Relaxed structures from a DFT study of these cases:
- a 2-atom Mn cluster on hydroxylated monoclinic HfO2(-111), with 2.3 terminal OH and 2.3 bridging OH per nm²
- a single Mn adatom on hydroxylated monoclinic HfO2(-111), with 2.3 terminal OH and 2.3 bridging OH per nm²
- a 3-atom Mn cluster on hydroxylated monoclinic HfO2(-111), with 2.3 terminal OH and 2.3 bridging OH per nm²
- a 4-atom Mn cluster on hydroxylated monoclinic HfO2(-111), with 2.3 terminal OH and 2.3 bridging OH per nm²
- a 5-atom Mn cluster on hydroxylated monoclinic HfO2(-111), with 2.3 terminal OH and 2.3 bridging OH per nm²
- a 6-atom Mn cluster on hydroxylated monoclinic HfO2(-111), with 2.3 terminal OH and 2.3 bridging OH per nm²

They can include metastable forms and reference structures, such as a clean host or a free molecule. Learned potentials proposed many of the starting structures, and made any amorphous part.

A slab (H12Hf36Mn3O78, net moment 5 μB), relaxed in r2SCAN+rVV10 with the first 45 atoms held:
129
Lattice="11.8704 0 0 -4.9449 11.0328 0 0 0 29.8" pbc="T T F"
H 5.752 0.768 2.002
H 0.146 4.445 2.002
H 6.412 8.123 2.002
O 6.536 0.736 2.554
O 0.931 4.414 2.554
O 7.197 8.091 2.554
H 7.313 2.318 2.788
H 1.708 5.995 2.788
H -3.897 9.673 2.788
O 7.826 3.063 3.194
O 2.221 6.74 3.194
O -3.384 10.418 3.194
O 10.59 0.437 3.717
O 4.985 4.115 3.717
O -0.62 7.792 3.717
O 4.18 0.523 3.891
O -1.425 4.201 3.891
O 4.84 7.878 3.891
O 1.743 1.993 4.308
Hf 9.5 2.306 4.263
O 8.008 5.67 4.308
Hf 3.895 5.984 4.263
O 2.403 9.348 4.308
Hf -1.71 9.662 4.263
Hf 6.26 0.164 4.484
O 8.253 0.694 4.527
Hf 3.756 2.563 4.467
Hf 0.655 3.842 4.484
O 2.648 4.372 4.527
Hf -1.849 6.241 4.467
Hf 6.92 7.519 4.484
O -2.957 8.05 4.527
Hf 4.416 9.918 4.467
Hf 0.508 0.409 4.787
Hf 6.773 4.087 4.787
Hf 1.168 7.764 4.787
O 5.818 2.115 5.187
O 0.212 5.793 5.187
O 6.478 9.47 5.187
O -0.556 2.245 5.378
O 5.71 5.923 5.378
O 0.105 9.6 5.378
O 8.502 3.201 5.728
O 2.897 6.879 5.728
O -2.708 10.556 5.728
O 3.703 2.771 6.431
O -1.899 6.455 6.433
O 4.354 10.112 6.437
O 6.613 0.144 6.791
O 1.012 3.833 6.783
O 7.272 7.515 6.806
O 0.206 0.295 6.941
O 6.47 3.976 6.946
O 0.861 7.654 6.938
Hf 5.497 1.978 7.295
Hf -0.11 5.656 7.293
Hf 6.139 9.337 7.312
Hf -0.272 2.281 7.537
Hf 0.386 9.632 7.544
O 4.221 0.413 7.616
O -1.381 4.089 7.595
Hf 6.002 5.961 7.589
O 4.885 7.763 7.632
O 9.631 1.673 7.683
Hf 8.511 3.493 7.744
O 4.026 5.364 7.69
O -1.596 9.035 7.675
Hf -2.696 10.848 7.734
Hf 2.911 7.175 7.762
Hf 8.37 0.107 7.994
Hf 2.762 3.809 7.973
Hf -2.852 7.463 7.991
O 1.779 1.795 8.325
O 8.061 5.472 8.327
O 2.401 9.146 8.358
O 7.239 1.946 8.502
O 1.638 5.638 8.507
O -3.978 9.32 8.541
O 4.545 3.002 8.839
O -1.061 6.665 8.848
O 5.196 10.318 8.866
O -0.257 2.579 9.561
O 6.03 6.204 9.617
O 0.337 9.873 9.587
O 8.806 3.53 9.905
O -2.428 10.891 9.914
O 3.197 7.233 9.963
O 2.413 3.651 10.066
O -3.194 7.332 10.093
O 3.054 11.001 10.085
Hf 1.503 1.716 10.445
Hf 7.739 5.335 10.49
Hf 2.066 9.025 10.496
O 5.57 1.359 10.726
Hf 7.566 1.914 10.804
Hf 4.494 3.212 10.801
O 0.01 5.04 10.752
Hf 2 5.598 10.826
Hf -1.116 6.861 10.81
Hf -3.609 9.309 10.754
O 6.28 8.776 10.897
Hf 5.088 10.617 10.873
O 0.189 0.191 10.958
Hf -1.273 3.478 11.021
O 6.512 3.728 11.008
O 0.887 7.43 11.021
Hf -0.629 10.82 11.065
Hf 4.993 7.169 11.157
O 9.644 1.603 11.365
O 4.059 5.208 11.357
O -1.577 8.85 11.36
O 3.253 1.675 11.565
O -2.328 5.313 11.576
O 3.839 9.059 11.614
O 0.4 2.615 12.139
O 6.779 6.309 12.065
O 1.025 10.054 12.112
H 1.556 10.816 12.488
H 0.921 3.357 12.555
O 7.303 1.249 12.701
O 1.712 4.943 12.728
O -3.457 10.033 12.741
H 6.811 6.185 13.014
Mn -0.042 0.323 13.132
H 8.083 1.03 13.235
H 2.483 4.983 13.303
H -2.917 9.551 13.373
Mn 4.579 8.954 13.506
Mn 10.008 0.013 15.004

A slab (H12Hf36Mn3O78, net moment 5 μB), relaxed in r2SCAN+rVV10 with the first 45 atoms held:
129
Lattice="11.8704 0 0 -4.9449 11.0328 0 0 0 29.8" pbc="T T F"
H 5.752 0.768 2.002
H 0.146 4.445 2.002
H 6.412 8.123 2.002
O 6.536 0.736 2.554
O 0.931 4.414 2.554
O 7.197 8.091 2.554
H 7.313 2.318 2.788
H 1.708 5.995 2.788
H -3.897 9.673 2.788
O 7.826 3.063 3.194
O 2.221 6.74 3.194
O -3.384 10.418 3.194
O 10.59 0.437 3.717
O 4.985 4.115 3.717
O -0.62 7.792 3.717
O 4.18 0.523 3.891
O -1.425 4.201 3.891
O 4.84 7.878 3.891
O 1.743 1.993 4.308
Hf 9.5 2.306 4.263
O 8.008 5.67 4.308
Hf 3.895 5.984 4.263
O 2.403 9.348 4.308
Hf -1.71 9.662 4.263
Hf 6.26 0.164 4.484
O 8.253 0.694 4.527
Hf 3.756 2.563 4.467
Hf 0.655 3.842 4.484
O 2.648 4.372 4.527
Hf -1.849 6.241 4.467
Hf 6.92 7.519 4.484
O -2.957 8.05 4.527
Hf 4.416 9.918 4.467
Hf 0.508 0.409 4.787
Hf 6.773 4.087 4.787
Hf 1.168 7.764 4.787
O 5.818 2.115 5.187
O 0.212 5.793 5.187
O 6.478 9.47 5.187
O -0.556 2.245 5.378
O 5.71 5.923 5.378
O 0.105 9.6 5.378
O 8.502 3.201 5.728
O 2.897 6.879 5.728
O -2.708 10.556 5.728
O 3.692 2.768 6.436
O -1.898 6.443 6.432
O 4.356 10.116 6.433
O 6.612 0.153 6.793
O 1.019 3.833 6.805
O 7.268 7.502 6.795
O 0.199 0.297 6.935
O 6.473 3.982 6.949
O 0.869 7.649 6.943
Hf 5.476 1.992 7.312
Hf -0.106 5.651 7.29
Hf 6.151 9.33 7.293
Hf -0.268 2.281 7.545
Hf 0.391 9.635 7.544
O 4.22 0.406 7.606
O -1.379 4.091 7.601
Hf 5.99 5.958 7.604
O 4.883 7.768 7.621
O 9.622 1.681 7.674
Hf 8.513 3.501 7.738
O 4.014 5.363 7.7
O -1.586 9.03 7.675
Hf -2.7 10.846 7.744
Hf 2.917 7.18 7.75
Hf 8.36 0.117 7.974
Hf 2.787 3.771 8.022
Hf -2.85 7.47 7.974
O 8.055 5.477 8.345
O 2.427 9.156 8.349
O 1.753 1.783 8.35
O 7.236 1.961 8.515
O 1.636 5.634 8.54
O -3.985 9.305 8.506
O -1.048 6.665 8.844
O 5.206 10.353 8.847
O 4.542 2.974 8.862
O -0.307 2.541 9.583
O 6.007 6.216 9.628
O 0.378 9.892 9.578
O 8.811 3.525 9.905
O 3.188 7.249 9.946
O -2.412 10.855 9.893
O 2.373 3.613 10.12
O -3.168 7.354 10.069
O 3.071 11.03 10.071
Hf 1.456 1.664 10.489
Hf 7.734 5.365 10.482
Hf 2.127 9.049 10.504
Hf 7.599 1.94 10.742
Hf 1.976 5.631 10.721
O 5.608 1.372 10.789
O 0.004 5.074 10.815
Hf -1.12 6.9 10.798
O 6.259 8.783 10.833
Hf -3.624 9.294 10.777
Hf 5.152 10.586 10.807
Hf 4.447 3.14 10.935
O 0.237 0.101 10.995
O 6.533 3.768 11.043
O 0.891 7.452 11.002
Hf -0.618 10.81 11.043
Hf -1.273 3.479 11.05
O 4.032 5.197 11.179
Hf 4.95 7.227 11.156
O 9.619 1.575 11.425
O -1.549 8.926 11.412
O -2.324 5.351 11.541
O 3.214 1.566 11.567
O 3.901 9.099 11.554
O 0.399 2.677 12.113
O 6.89 6.488 12.105
O 1.06 10.045 12.123
H 7.404 7.334 12.388
H 0.967 3.337 12.55
H 1.559 10.747 12.578
O -3.842 8.678 12.735
O 7.274 1.604 12.817
O 1.952 5.12 12.784
Mn 3.988 5.247 13.243
H -3.011 8.615 13.214
H 8.111 1.537 13.292
H 1.308 5.506 13.382
Mn 6.233 3.353 13.457
Mn 6.274 5.85 13.953

A slab (H12Hf36Mn3O78, net moment 5 μB), relaxed in r2SCAN+rVV10 with the first 45 atoms held:
129
Lattice="11.8704 0 0 -4.9449 11.0328 0 0 0 29.8" pbc="T T F"
H 5.752 0.768 2.002
H 0.146 4.445 2.002
H 6.412 8.123 2.002
O 6.536 0.736 2.554
O 0.931 4.414 2.554
O 7.197 8.091 2.554
H 7.313 2.318 2.788
H 1.708 5.995 2.788
H -3.897 9.673 2.788
O 7.826 3.063 3.194
O 2.221 6.74 3.194
O -3.384 10.418 3.194
O 10.59 0.437 3.717
O 4.985 4.115 3.717
O -0.62 7.792 3.717
O 4.18 0.523 3.891
O -1.425 4.201 3.891
O 4.84 7.878 3.891
O 1.743 1.993 4.308
Hf 9.5 2.306 4.263
O 8.008 5.67 4.308
Hf 3.895 5.984 4.263
O 2.403 9.348 4.308
Hf -1.71 9.662 4.263
Hf 6.26 0.164 4.484
O 8.253 0.694 4.527
Hf 3.756 2.563 4.467
Hf 0.655 3.842 4.484
O 2.648 4.372 4.527
Hf -1.849 6.241 4.467
Hf 6.92 7.519 4.484
O -2.957 8.05 4.527
Hf 4.416 9.918 4.467
Hf 0.508 0.409 4.787
Hf 6.773 4.087 4.787
Hf 1.168 7.764 4.787
O 5.818 2.115 5.187
O 0.212 5.793 5.187
O 6.478 9.47 5.187
O -0.556 2.245 5.378
O 5.71 5.923 5.378
O 0.105 9.6 5.378
O 8.502 3.201 5.728
O 2.897 6.879 5.728
O -2.708 10.556 5.728
O 3.69 2.755 6.43
O -1.897 6.456 6.431
O 4.366 10.133 6.432
O 6.617 0.156 6.798
O 1.01 3.828 6.795
O 7.273 7.509 6.792
O 0.199 0.299 6.934
O 6.467 3.976 6.946
O 0.868 7.653 6.95
Hf 5.489 1.974 7.296
Hf -0.114 5.658 7.289
Hf 6.157 9.335 7.292
Hf -0.277 2.276 7.541
O 4.225 0.402 7.612
O -1.383 4.091 7.603
Hf 5.989 5.961 7.58
O 4.882 7.767 7.596
Hf 0.399 9.639 7.587
O 9.619 1.685 7.68
Hf 8.508 3.5 7.736
O 4.012 5.348 7.693
Hf 2.917 7.179 7.744
O -1.574 9.033 7.704
Hf -2.691 10.843 7.758
Hf 8.361 0.116 7.987
Hf 2.765 3.774 7.984
Hf -2.852 7.482 7.977
O 8.053 5.481 8.322
O 2.461 9.155 8.328
O 1.743 1.78 8.351
O 7.229 1.968 8.529
O 1.626 5.633 8.525
O -3.971 9.317 8.505
O 4.525 2.935 8.837
O -1.064 6.647 8.848
O 5.211 10.348 8.845
O -0.306 2.549 9.588
O 5.988 6.225 9.594
O 0.436 9.908 9.614
O 8.796 3.528 9.912
O 3.212 7.219 9.929
O -2.396 10.902 9.96
O 8.029 0.012 10.083
O 2.378 3.637 10.078
O -3.185 7.345 10.07
Hf 1.435 1.666 10.482
Hf 7.737 5.398 10.45
Hf 2.148 9.03 10.486
Hf 1.975 5.627 10.718
Hf 7.608 1.964 10.771
Hf 4.449 3.202 10.829
O 0.004 5.052 10.844
Hf -1.122 6.893 10.8
O 6.279 8.759 10.821
Hf -3.609 9.281 10.84
Hf 5.16 10.572 10.803
O 5.626 1.391 10.892
O 6.469 3.826 10.945
O 0.238 0.1 11.002
O 0.898 7.421 10.955
Hf -1.29 3.47 11.057
Hf 4.978 7.219 11.142
Hf -0.611 10.818 11.158
O 4.022 5.192 11.278
O 9.64 1.538 11.402
O -1.532 8.884 11.375
O 3.929 9.072 11.548
O 3.187 1.701 11.616
O -2.341 5.34 11.553
O 0.383 2.676 12.133
O 6.767 6.321 12.092
O 1.167 9.961 12.069
H 0.944 3.347 12.555
H 7.249 7.037 12.572
O 7.643 2.554 12.816
O 1.953 5.25 12.813
O -3.847 8.7 12.762
H 1.269 9.896 13.019
Mn 6.109 3.865 13.187
H -3.066 8.752 13.322
H 8.233 2.086 13.412
Mn 3.967 5.41 13.393
H 1.231 5.569 13.36
Mn 4.152 1.606 13.498

A slab (H12Hf36Mn3O78, net moment 5 μB), relaxed in r2SCAN+rVV10 with the first 45 atoms held:
129
Lattice="11.8704 0 0 -4.9449 11.0328 0 0 0 29.8" pbc="T T F"
H 5.752 0.768 2.002
H 0.146 4.445 2.002
H 6.412 8.123 2.002
O 6.536 0.736 2.554
O 0.931 4.414 2.554
O 7.197 8.091 2.554
H 7.313 2.318 2.788
H 1.708 5.995 2.788
H -3.897 9.673 2.788
O 7.826 3.063 3.194
O 2.221 6.74 3.194
O -3.384 10.418 3.194
O 10.59 0.437 3.717
O 4.985 4.115 3.717
O -0.62 7.792 3.717
O 4.18 0.523 3.891
O -1.425 4.201 3.891
O 4.84 7.878 3.891
O 1.743 1.993 4.308
Hf 9.5 2.306 4.263
O 8.008 5.67 4.308
Hf 3.895 5.984 4.263
O 2.403 9.348 4.308
Hf -1.71 9.662 4.263
Hf 6.26 0.164 4.484
O 8.253 0.694 4.527
Hf 3.756 2.563 4.467
Hf 0.655 3.842 4.484
O 2.648 4.372 4.527
Hf -1.849 6.241 4.467
Hf 6.92 7.519 4.484
O -2.957 8.05 4.527
Hf 4.416 9.918 4.467
Hf 0.508 0.409 4.787
Hf 6.773 4.087 4.787
Hf 1.168 7.764 4.787
O 5.818 2.115 5.187
O 0.212 5.793 5.187
O 6.478 9.47 5.187
O -0.556 2.245 5.378
O 5.71 5.923 5.378
O 0.105 9.6 5.378
O 8.502 3.201 5.728
O 2.897 6.879 5.728
O -2.708 10.556 5.728
O 3.695 2.774 6.438
O -1.897 6.45 6.433
O 4.357 10.116 6.434
O 6.612 0.15 6.794
O 1.02 3.824 6.802
O 7.268 7.507 6.785
O 0.205 0.299 6.939
O 6.471 3.978 6.945
O 0.867 7.651 6.942
Hf 5.473 1.992 7.313
Hf -0.103 5.652 7.299
Hf 6.152 9.329 7.294
Hf -0.264 2.28 7.545
Hf 0.39 9.635 7.541
O 4.218 0.406 7.606
O -1.376 4.091 7.605
Hf 5.995 5.959 7.574
O 4.878 7.771 7.631
O 9.622 1.681 7.666
Hf 8.517 3.5 7.733
O 4.023 5.358 7.699
O -1.585 9.037 7.674
Hf 2.906 7.162 7.752
Hf -2.703 10.847 7.752
Hf 8.361 0.117 7.972
Hf 2.78 3.779 8.028
Hf -2.849 7.478 7.976
O 8.057 5.481 8.325
O 1.762 1.791 8.369
O 2.431 9.145 8.357
O 7.239 1.96 8.513
O 1.637 5.625 8.524
O -3.984 9.302 8.508
O -1.058 6.681 8.846
O 5.211 10.366 8.847
O 4.538 2.957 8.874
O -0.304 2.519 9.583
O 6.013 6.237 9.589
O 0.376 9.897 9.577
O 8.83 3.528 9.888
O -2.419 10.852 9.909
O 3.171 7.206 9.956
O 8.013 0.005 10.068
O 2.418 3.648 10.136
O -3.176 7.344 10.079
Hf 1.455 1.67 10.511
Hf 7.741 5.361 10.452
Hf 2.11 9.04 10.495
Hf 7.592 1.955 10.724
O -0.011 5.068 10.732
O 5.616 1.366 10.808
Hf 1.968 5.606 10.83
Hf -1.121 6.89 10.808
O 6.259 8.789 10.795
Hf -3.621 9.276 10.819
Hf 5.152 10.607 10.803
Hf 4.464 3.16 10.939
O 6.529 3.777 10.912
O 0.241 0.1 11.03
Hf -1.261 3.482 11.042
Hf 4.957 7.27 11.045
O 0.883 7.452 11.004
Hf -0.625 10.81 11.04
O 9.607 1.584 11.432
O 4.097 5.228 11.386
O -1.546 8.925 11.421
O 3.897 9.107 11.533
O 3.221 1.576 11.573
O -2.341 5.334 11.56
O 0.398 2.709 12.104
O 6.711 6.311 12.103
O 1.062 10.036 12.12
H 0.917 3.447 12.516
H 7.198 7.066 12.541
H 1.578 10.729 12.564
O 1.686 5.016 12.743
O 7.985 8.596 12.726
O 7.306 1.622 12.838
Mn 5.095 5.381 13.171
H 8.154 1.558 13.295
H -3.1 8.562 13.278
H 2.393 4.983 13.396
Mn 5.866 2.814 13.658
Mn 6.112 4.863 15.529

A slab (H12Hf36Mn3O78, net moment 3 μB), relaxed in r2SCAN+rVV10 with the first 45 atoms held:
129
Lattice="11.8704 0 0 -4.9449 11.0328 0 0 0 29.8" pbc="T T F"
H 5.752 0.768 2.002
H 0.146 4.445 2.002
H 6.412 8.123 2.002
O 6.536 0.736 2.554
O 0.931 4.414 2.554
O 7.197 8.091 2.554
H 7.313 2.318 2.788
H 1.708 5.995 2.788
H -3.897 9.673 2.788
O 7.826 3.063 3.194
O 2.221 6.74 3.194
O -3.384 10.418 3.194
O 10.59 0.437 3.717
O 4.985 4.115 3.717
O -0.62 7.792 3.717
O 4.18 0.523 3.891
O -1.425 4.201 3.891
O 4.84 7.878 3.891
O 1.743 1.993 4.308
Hf 9.5 2.306 4.263
O 8.008 5.67 4.308
Hf 3.895 5.984 4.263
O 2.403 9.348 4.308
Hf -1.71 9.662 4.263
Hf 6.26 0.164 4.484
O 8.253 0.694 4.527
Hf 3.756 2.563 4.467
Hf 0.655 3.842 4.484
O 2.648 4.372 4.527
Hf -1.849 6.241 4.467
Hf 6.92 7.519 4.484
O -2.957 8.05 4.527
Hf 4.416 9.918 4.467
Hf 0.508 0.409 4.787
Hf 6.773 4.087 4.787
Hf 1.168 7.764 4.787
O 5.818 2.115 5.187
O 0.212 5.793 5.187
O 6.478 9.47 5.187
O -0.556 2.245 5.378
O 5.71 5.923 5.378
O 0.105 9.6 5.378
O 8.502 3.201 5.728
O 2.897 6.879 5.728
O -2.708 10.556 5.728
O 3.696 2.773 6.436
O -1.902 6.45 6.434
O 4.355 10.107 6.435
O 6.608 0.147 6.783
O 1.011 3.826 6.793
O 7.268 7.502 6.791
O 0.21 0.3 6.94
O 6.47 3.975 6.941
O 0.86 7.653 6.937
Hf 5.486 1.979 7.292
Hf -0.11 5.655 7.302
Hf 6.15 9.328 7.297
Hf -0.265 2.278 7.545
Hf 0.385 9.63 7.538
O 4.223 0.41 7.623
O -1.376 4.089 7.617
Hf 5.999 5.948 7.565
O 9.626 1.68 7.668
Hf 8.514 3.493 7.746
O 4.019 5.36 7.677
O 4.891 7.768 7.665
O -1.59 9.036 7.677
Hf 2.9 7.165 7.754
Hf -2.701 10.85 7.754
Hf 8.358 0.121 7.974
Hf 2.751 3.808 8.007
Hf -2.854 7.468 7.986
O 8.059 5.469 8.341
O 1.774 1.798 8.366
O 2.416 9.15 8.35
O 7.235 1.95 8.498
O 1.635 5.637 8.509
O -3.979 9.303 8.51
O 4.547 2.999 8.844
O 5.218 10.383 8.839
O -1.065 6.679 8.851
O -0.282 2.533 9.575
O 5.997 6.123 9.592
O 0.363 9.866 9.581
O 8.802 3.515 9.917
O 3.183 7.228 9.934
O -2.414 10.871 9.925
O 2.434 3.674 10.112
O -3.201 7.326 10.09
O 3.085 11.009 10.064
Hf 1.471 1.691 10.514
Hf 7.729 5.325 10.497
Hf 2.083 9.04 10.492
O 5.598 1.351 10.721
O 0.008 5.074 10.744
Hf 7.59 1.912 10.801
Hf 4.501 3.159 10.807
Hf -1.124 6.881 10.812
O 6.228 8.785 10.753
Hf -3.628 9.272 10.808
Hf 5.17 10.629 10.795
Hf 1.997 5.624 10.923
O 0.246 0.105 11.004
Hf -1.248 3.482 11.036
O 6.518 3.729 11.036
Hf 4.978 7.222 10.995
O 0.877 7.455 11.009
Hf -0.62 10.807 11.048
O 9.658 1.578 11.406
O 4.122 5.15 11.438
O -1.564 8.916 11.413
O 3.263 1.633 11.58
O -2.335 5.329 11.568
O 3.882 9.138 11.656
O 0.402 2.694 12.095
O 6.682 6.303 12.128
O 1.067 10.056 12.106
H 0.918 3.433 12.531
H 7.159 7.074 12.54
H 1.584 10.822 12.489
O 7.298 1.278 12.718
O 7.942 8.646 12.718
O 1.628 4.909 12.774
Mn 4.82 5.87 13.247
H 8.067 1.251 13.293
H -3.159 8.612 13.292
H 2.284 5.051 13.471
Mn 3.673 8.277 13.468
Mn 3.931 6.559 15.44

A slab (H12Hf36Mn3O78, net moment 5 μB), relaxed in PBEsol with the first 45 atoms held:
129
Lattice="11.8704 0 0 -4.9449 11.0328 0 0 0 29.8" pbc="T T F"
H 5.752 0.768 2.002
H 0.146 4.445 2.002
H 6.412 8.123 2.002
O 6.536 0.736 2.554
O 0.931 4.414 2.554
O 7.197 8.091 2.554
H 7.313 2.318 2.788
H 1.708 5.995 2.788
H -3.897 9.673 2.788
O 7.826 3.063 3.194
O 2.221 6.74 3.194
O -3.384 10.418 3.194
O 10.59 0.437 3.717
O 4.985 4.115 3.717
O -0.62 7.792 3.717
O 4.18 0.523 3.891
O -1.425 4.201 3.891
O 4.84 7.878 3.891
O 1.743 1.993 4.308
Hf 9.5 2.306 4.263
O 8.008 5.67 4.308
Hf 3.895 5.984 4.263
O 2.403 9.348 4.308
Hf -1.71 9.662 4.263
Hf 6.26 0.164 4.484
O 8.253 0.694 4.527
Hf 3.756 2.563 4.467
Hf 0.655 3.842 4.484
O 2.648 4.372 4.527
Hf -1.849 6.241 4.467
Hf 6.92 7.519 4.484
O -2.957 8.05 4.527
Hf 4.416 9.918 4.467
Hf 0.508 0.409 4.787
Hf 6.773 4.087 4.787
Hf 1.168 7.764 4.787
O 5.818 2.115 5.187
O 0.212 5.793 5.187
O 6.478 9.47 5.187
O -0.556 2.245 5.378
O 5.71 5.923 5.378
O 0.105 9.6 5.378
O 8.502 3.201 5.728
O 2.897 6.879 5.728
O -2.708 10.556 5.728
O 3.689 2.768 6.432
O -1.894 6.444 6.433
O 4.36 10.129 6.434
O 6.612 0.153 6.795
O 1.021 3.837 6.806
O 7.273 7.517 6.796
O 0.202 0.293 6.933
O 6.476 3.983 6.946
O 0.872 7.65 6.943
Hf 5.479 1.987 7.298
Hf -0.101 5.644 7.285
Hf 6.141 9.331 7.285
Hf -0.267 2.285 7.542
Hf 0.393 9.635 7.549
O 4.218 0.402 7.594
O -1.381 4.092 7.597
Hf 5.997 5.966 7.596
O 4.876 7.773 7.597
O 9.625 1.685 7.687
Hf 8.506 3.507 7.75
O 4.02 5.369 7.707
O -1.592 9.03 7.685
Hf -2.698 10.853 7.736
Hf 2.913 7.182 7.754
Hf 8.358 0.125 7.984
Hf 2.788 3.781 8.026
Hf -2.847 7.458 7.975
O 1.743 1.783 8.347
O 8.049 5.483 8.348
O 2.418 9.165 8.353
O 7.237 1.959 8.513
O 1.639 5.636 8.547
O -3.991 9.308 8.53
O 4.533 2.957 8.837
O -1.047 6.654 8.841
O 5.203 10.343 8.853
O -0.313 2.549 9.579
O 6.024 6.284 9.607
O 0.36 9.87 9.59
O 8.811 3.534 9.918
O 3.191 7.273 9.935
O -2.407 10.862 9.881
O 8.017 0.002 10.082
O 2.359 3.603 10.112
O -3.154 7.363 10.071
Hf 1.451 1.677 10.49
Hf 7.701 5.395 10.524
Hf 2.137 9.046 10.511
Hf 2.001 5.651 10.733
Hf -3.625 9.316 10.695
O 5.613 1.352 10.794
Hf 7.606 1.954 10.75
O 0.009 5.087 10.818
Hf -1.113 6.888 10.791
Hf 5.146 10.595 10.812
Hf 4.432 3.109 10.892
O 6.276 8.813 10.884
O 0.245 0.104 11.009
Hf -1.264 3.489 11.048
O 6.506 3.758 10.96
O 4.055 5.175 11.035
O 0.89 7.458 11.024
Hf -0.617 10.804 11.055
Hf 4.974 7.216 11.162
O 9.614 1.58 11.443
O -2.321 5.364 11.548
O -1.603 8.938 11.46
O 3.212 1.55 11.569
O 3.913 9.106 11.561
O 0.411 2.705 12.101
O 6.837 6.485 12.095
O 1.059 10.047 12.135
H 1 3.416 12.484
H 7.547 7.701 12.623
H 1.552 10.772 12.584
O 7.244 1.758 12.836
O 1.988 4.93 12.759
O -3.834 8.613 12.783
Mn 4.039 5.209 13.043
H -2.929 8.43 13.101
H 8.072 1.707 13.347
Mn 6.122 3.491 13.259
H 1.455 5.405 13.418
Mn 6.084 5.734 13.629

A slab (H12Hf36Mn3O78, net moment 5 μB), relaxed in rev-vdW-DF2 with the first 45 atoms held:
129
Lattice="11.8704 0 0 -4.9449 11.0328 0 0 0 29.8" pbc="T T F"
H 5.752 0.768 2.002
H 0.146 4.445 2.002
H 6.412 8.123 2.002
O 6.536 0.736 2.554
O 0.931 4.414 2.554
O 7.197 8.091 2.554
H 7.313 2.318 2.788
H 1.708 5.995 2.788
H -3.897 9.673 2.788
O 7.826 3.063 3.194
O 2.221 6.74 3.194
O -3.384 10.418 3.194
O 10.59 0.437 3.717
O 4.985 4.115 3.717
O -0.62 7.792 3.717
O 4.18 0.523 3.891
O -1.425 4.201 3.891
O 4.84 7.878 3.891
O 1.743 1.993 4.308
Hf 9.5 2.306 4.263
O 8.008 5.67 4.308
Hf 3.895 5.984 4.263
O 2.403 9.348 4.308
Hf -1.71 9.662 4.263
Hf 6.26 0.164 4.484
O 8.253 0.694 4.527
Hf 3.756 2.563 4.467
Hf 0.655 3.842 4.484
O 2.648 4.372 4.527
Hf -1.849 6.241 4.467
Hf 6.92 7.519 4.484
O -2.957 8.05 4.527
Hf 4.416 9.918 4.467
Hf 0.508 0.409 4.787
Hf 6.773 4.087 4.787
Hf 1.168 7.764 4.787
O 5.818 2.115 5.187
O 0.212 5.793 5.187
O 6.478 9.47 5.187
O -0.556 2.245 5.378
O 5.71 5.923 5.378
O 0.105 9.6 5.378
O 8.502 3.201 5.728
O 2.897 6.879 5.728
O -2.708 10.556 5.728
O 3.688 2.769 6.449
O -1.901 6.443 6.448
O 4.354 10.12 6.448
O 6.617 0.153 6.809
O 1.024 3.834 6.822
O 7.273 7.503 6.811
O 0.199 0.292 6.952
O 6.473 3.979 6.966
O 0.869 7.646 6.96
Hf 5.476 1.989 7.326
Hf -0.107 5.65 7.307
Hf 6.15 9.33 7.309
O 4.217 0.403 7.631
Hf -0.265 2.28 7.57
O -1.382 4.089 7.626
Hf 5.993 5.959 7.63
O 4.878 7.768 7.643
Hf 0.394 9.634 7.571
O 9.623 1.675 7.691
O 4.015 5.359 7.724
O -1.586 9.023 7.694
Hf 8.507 3.492 7.758
Hf 2.911 7.175 7.769
Hf -2.706 10.837 7.763
Hf 8.359 0.111 8.012
Hf -2.852 7.464 8.009
Hf 2.785 3.766 8.056
O 1.751 1.776 8.383
O 8.055 5.472 8.377
O 2.424 9.155 8.384
O -3.991 9.297 8.547
O 7.233 1.953 8.554
O 1.632 5.63 8.58
O 4.541 2.961 8.89
O -1.044 6.659 8.885
O 5.208 10.343 8.89
O -0.318 2.523 9.623
O 0.369 9.88 9.622
O 6.014 6.236 9.666
O 8.818 3.52 9.944
O -2.41 10.847 9.934
O 3.193 7.254 9.982
O -3.168 7.345 10.12
O 3.071 11.024 10.126
O 2.366 3.598 10.167
Hf 1.455 1.652 10.538
Hf 7.733 5.36 10.526
Hf 2.127 9.043 10.557
O 5.609 1.354 10.837
Hf 7.598 1.942 10.808
Hf 1.983 5.63 10.778
Hf -3.624 9.286 10.838
O 0.004 5.064 10.863
Hf -1.121 6.884 10.853
O 6.259 8.77 10.893
Hf 5.147 10.576 10.864
Hf 4.44 3.118 10.97
O 0.233 0.093 11.063
Hf -1.269 3.465 11.11
O 6.522 3.769 11.053
O 0.891 7.447 11.076
Hf -0.62 10.794 11.109
O 4.044 5.181 11.177
Hf 4.946 7.211 11.217
O 9.611 1.569 11.504
O -1.553 8.913 11.488
O 3.21 1.549 11.644
O -2.33 5.333 11.621
O 3.898 9.087 11.634
O 0.406 2.671 12.181
O 6.888 6.47 12.194
O 1.064 10.039 12.198
H 7.406 7.333 12.506
H 0.983 3.348 12.611
H 1.562 10.754 12.658
O 1.971 5.07 12.846
O -3.853 8.659 12.808
O 7.245 1.686 12.905
Mn 4.033 5.236 13.216
H -3.017 8.595 13.298
H 8.073 1.619 13.413
Mn 6.088 3.389 13.495
H 1.373 5.508 13.474
Mn 6.13 5.711 13.868
